* BiMn2Na3O6 [#12], at p = 5 GPa: r²SCAN-L largest spin moment on one atom 3.529 μB